First-principles data

amorphous WO3 with 4.1 OH per nm² (a model of tungsten's native oxide), reaction C4H9S* → C4H8 + S* + H* at a full inhibitor layer of butanethiol (bound by BuSH + OH* → C4H9S* + H2O; 4.1 per nm²), 1.46 nm² cell by transition-state theory on HSE06-D3(BJ)//r²SCAN+rVV10 (remark: r2SCAN+rVV10 missed its lab check on layers' densities and losses; one patch of a glass that a learned potential made) => forward Arrhenius activation energy at 250 °C 1.87 eV, base-10 logarithm of the forward rate constant in s⁻¹ at 250 °C -5.2, log10 of the rate constant of the reverse reaction in s⁻¹ at 250 °C 3.3, E_a,des of the gaseous product at 250 °C (Arrhenius) 0.45 eV, log10 of the desorption rate constant of the gaseous product in s⁻¹ at 250 °C 12.4
a-Al2O3 with a surface OH coverage of 7.2 per nm², reaction C3H9OSi* + H* → C3H10OSi at a full inhibitor layer of (dimethylamino)trimethylsilane (bound by SiMe3(NMe2) + H* → SiC3H9* + C2H7N; 2.7 per nm²), lateral cell area: 1.11 nm² by transition-state theory on HSE06-D3(BJ)//r²SCAN+rVV10 (remark: r2SCAN+rVV10 missed its lab check on layers' densities and losses; one patch of a glass that a learned potential made; the slab has a lower form) => forward Arrhenius activation energy at 250 °C 0.53 eV, base-10 logarithm of the forward rate constant in s⁻¹ at 250 °C 7.8, log10 of the rate constant of the reverse reaction in s⁻¹ at 250 °C 12.5, E_a,des of the gaseous product at 250 °C (Arrhenius) 1.09 eV, log10 of the desorption rate constant of the gaseous product in s⁻¹ at 250 °C 8.6
a-HfO2 with a surface OH coverage of 6.7 per nm², reaction C2H5O* + H* → EtOH at a full inhibitor layer of ethanol (bound by EtOH + OH* → C2H5O* + H2O; 5.9 per nm²), lateral cell area: 1.19 nm² by transition-state theory on rev-vdW-DF2//r²SCAN+rVV10 (remark: r2SCAN+rVV10 missed its lab check on layers' densities and losses; one patch of a glass that a learned potential made) => forward Arrhenius activation energy at 250 °C 0.41 eV, base-10 logarithm of the forward rate constant in s⁻¹ at 250 °C 9.8, log10 of the rate constant of the reverse reaction in s⁻¹ at 250 °C 10.7, E_a,des of the gaseous product at 250 °C (Arrhenius) 0.61 eV, log10 of the desorption rate constant of the gaseous product in s⁻¹ at 250 °C 11.4
bare W(110), reaction C4H9* → C4H8 + H* at a full inhibitor layer of butanethiol (bound by BuSH → C4H9* + S* + ½ H2; 2.7 per nm²), 1.48 nm² cell by transition-state theory on optB88-vdW//r²SCAN+rVV10 (remark: r2SCAN+rVV10 missed its lab check on layers' densities and losses) => forward Arrhenius activation energy at 250 °C 0.22 eV, base-10 logarithm of the forward rate constant in s⁻¹ at 250 °C 11.2, log10 of the rate constant of the reverse reaction in s⁻¹ at 250 °C 10.8, E_a,des of the gaseous product at 250 °C (Arrhenius) 1.02 eV, log10 of the desorption rate constant of the gaseous product in s⁻¹ at 250 °C 8.6
a-Si3N4 slab terminated by NH2 (4.3 nm⁻²) and NH (4.3 nm⁻²), reaction C4H11O3Si* + H* → C4H10 + H2O3Si* at a full inhibitor layer of butyltrihydroxysilane (bound by Si(nBu)(OH)3 + NH2* → SiC4H11O3* + NH3; 3.4 per nm²), lateral cell area: 1.16 nm² by transition-state theory on HSE06-D3(BJ)//r²SCAN+rVV10 (remark: r2SCAN+rVV10 missed its lab check on layers' densities and losses; its edge-sharing tetrahedra may be unusually reactive; one patch of a glass that a learned potential made; the slab has a lower form) => forward Arrhenius activation energy at 250 °C 3.04 eV, base-10 logarithm of the forward rate constant in s⁻¹ at 250 °C -17.0, log10 of the rate constant of the reverse reaction in s⁻¹ at 250 °C -20.4
Cu2O(100) model of the Cu native oxide, with 5.6 bridging OH sites per nm², reaction C5H7O2* + H* → Hacac at a full inhibitor layer of acetylacetone (enol) (bound by Hacac + OH* → C5H7O2* + H2O; 2.8 per nm²), lateral cell area: 1.43 nm² by transition-state theory on rev-vdW-DF2//r²SCAN+rVV10 (remark: r2SCAN+rVV10 missed its lab check on layers' densities and losses; the saddle may be that of another motion) => forward Arrhenius activation energy at 250 °C 1.80 eV, base-10 logarithm of the forward rate constant in s⁻¹ at 250 °C -4.2, log10 of the rate constant of the reverse reaction in s⁻¹ at 250 °C 12.1
clean (111) surface of copper, reaction CHO2* → H* + CO2 at a full inhibitor layer of HCOOH (bound by HCOOH → CHO2* + ½ H2; 6.7 per nm²), lateral cell area: 1.48 nm² by transition-state theory on optB88-vdW//r²SCAN+rVV10 (remark: r2SCAN+rVV10 missed its lab check on layers' densities and losses; a higher saddle may lie on the way; other bonds change too) => forward Arrhenius activation energy at 250 °C 0.78 eV, base-10 logarithm of the forward rate constant in s⁻¹ at 250 °C 6.3, log10 of the rate constant of the reverse reaction in s⁻¹ at 250 °C 4.4
amorphous TiO2 with 4.1 OH per nm², reaction BuPO3H2* → BuPO3H2 at a full inhibitor layer of butylphosphonic acid (bound by BuPO3H2 + OH* → PC4H10O3* + H2O; 3.4 per nm²), 1.46 nm² cell by transition-state theory on ωB97M-V//r²SCAN+rVV10 (remark: r2SCAN+rVV10 missed its lab check on layers' densities and losses; from a constrained structure, not a true saddle; one patch of a glass that a learned potential made; with estimated vibrations) => forward Arrhenius activation energy at 250 °C 0.09 eV, base-10 logarithm of the forward rate constant in s⁻¹ at 250 °C 12.6
a-Ta2O5 with a surface OH coverage of 4.7 per nm², reaction C2H5O* → C2H4 + O* + H* at a full inhibitor layer of ethanol (bound by EtOH + OH* → C2H5O* + H2O; 4.7 per nm²), lateral cell area: 1.27 nm² by transition-state theory on rev-vdW-DF2//r²SCAN+rVV10 (remark: r2SCAN+rVV10 missed its lab check on layers' densities and losses; one patch of a glass that a learned potential made; the slab has a lower form) => forward Arrhenius activation energy at 250 °C 1.82 eV, base-10 logarithm of the forward rate constant in s⁻¹ at 250 °C -4.8, log10 of the rate constant of the reverse reaction in s⁻¹ at 250 °C 6.9
hydroxylated monoclinic ZrO2(-111) with 4.5 bridging OH nm⁻², reaction C5H7O2* + H* → Hacac at a full inhibitor layer of acetylacetone (enol) (bound by Hacac + OH* → C5H7O2* + H2O; 3.0 per nm²), lateral cell area: 1.33 nm² by transition-state theory on rev-vdW-DF2//r²SCAN+rVV10 (remark: r2SCAN+rVV10 missed its lab check on layers' densities and losses; a higher saddle may lie on the way; from a constrained structure, not a true saddle; with estimated vibrations) => forward Arrhenius activation energy at 250 °C 2.52 eV, base-10 logarithm of the forward rate constant in s⁻¹ at 250 °C -10.8
a-SiO2 with a surface OH coverage of 4.1 per nm², reaction C5H15N2Si* + H* → CH4 + C4H12N2Si* at a full inhibitor layer of tris(dimethylamino)(methyl)silane (bound by SiMe(NMe2)3 + H* → SiC5H15N2* + C2H7N; 1.4 per nm²), lateral cell area: 1.45 nm² by transition-state theory on rev-vdW-DF2//r²SCAN+rVV10 (remark: r2SCAN+rVV10 missed its lab check on layers' densities and losses; one patch of a glass that a learned potential made; the saddle may be that of another motion; the slab has a lower form) => forward Arrhenius activation energy at 250 °C 2.61 eV, base-10 logarithm of the forward rate constant in s⁻¹ at 250 °C -11.1, log10 of the rate constant of the reverse reaction in s⁻¹ at 250 °C -16.8
(0001) surface of wurtzite CoO bearing 5.7 bridging OH groups per square nanometre, representing cobalt native oxide, reaction C5H7O2* + H* → Hacac at a full inhibitor layer of acetylacetone (enol) (bound by Hacac + OH* → C5H7O2* + H2O; 2.8 per nm²), lateral cell area: 1.40 nm² by transition-state theory on HSE06-D3(BJ)//r²SCAN+rVV10 (remark: r2SCAN+rVV10 missed its lab check on layers' densities and losses) => forward Arrhenius activation energy at 250 °C 2.15 eV, base-10 logarithm of the forward rate constant in s⁻¹ at 250 °C -7.8, log10 of the rate constant of the reverse reaction in s⁻¹ at 250 °C 10.7, E_a,des of the gaseous product at 250 °C (Arrhenius) 1.18 eV, log10 of the desorption rate constant of the gaseous product in s⁻¹ at 250 °C 6.9
clean (0001) surface of ruthenium, reaction C6H13S* → C6H12 + SH* at a full inhibitor layer of hexanethiol (bound by HexSH → C6H13S* + ½ H2; 5.7 per nm²), lateral cell area: 1.57 nm² by transition-state theory on r²SCAN+rVV10 (remark: this method missed its lab check on layers' densities and losses; a lower path may exist; with estimated vibrations) => forward Arrhenius activation energy at 250 °C 1.65 eV, forward log10 A (A in s⁻¹, 250 °C) 13.2, base-10 logarithm of the forward rate constant in s⁻¹ at 250 °C -2.7, log10 of the rate constant of the reverse reaction in s⁻¹ at 250 °C 10.0
amorphous Si2N2O with 1.7 NH2, 3.4 OH and 3.4 NH per nm², reaction C3H9OSi* + H* → C3H10OSi at a full inhibitor layer of (dimethylamino)trimethylsilane (bound by SiMe3(NMe2) + H* → SiC3H9* + C2H7N; 2.5 per nm²), 1.18 nm² cell by transition-state theory on rev-vdW-DF2//r²SCAN+rVV10 (remark: r2SCAN+rVV10 missed its lab check on layers' densities and losses; an upper limit; from a constrained structure, not a true saddle; its edge-sharing tetrahedra may be unusually reactive; one patch of a glass that a learned potential made; the slab has a lower form; with estimated vibrations) => forward Arrhenius activation energy at 250 °C 3.40 eV, base-10 logarithm of the forward rate constant in s⁻¹ at 250 °C -19.3
clean (110) surface of molybdenum, reaction CHO2* → H* + CO2 at a full inhibitor layer of HCOOH (bound by HCOOH → CHO2* + ½ H2; 7.2 per nm²), lateral cell area: 1.54 nm² by transition-state theory on r²SCAN+rVV10 (remark: this method missed its lab check on layers' densities and losses; a higher saddle may lie on the way) => forward Arrhenius activation energy at 250 °C 1.43 eV, forward log10 A (A in s⁻¹, 250 °C) 13.7, base-10 logarithm of the forward rate constant in s⁻¹ at 250 °C 0.0, log10 of the rate constant of the reverse reaction in s⁻¹ at 250 °C 5.2
a-MoO3 with 4.1 OH/nm² (Mo native oxide model), reaction C4H9S* → C4H8 + SH* at a full inhibitor layer of butanethiol (bound by BuSH + OH* → C4H9S* + H2O; 4.1 per nm²), lateral cell area: 1.46 nm² by transition-state theory on r²SCAN+rVV10 (remark: this method missed its lab check on layers' densities and losses; its electronic state is in doubt; may be too low, as electrons probably enter the slab's coarsely sampled conduction band; one patch of a glass that a learned potential made) => forward Arrhenius activation energy at 250 °C 1.94 eV, forward log10 A (A in s⁻¹, 250 °C) 13.6, base-10 logarithm of the forward rate constant in s⁻¹ at 250 °C -5.1, log10 of the rate constant of the reverse reaction in s⁻¹ at 250 °C 1.6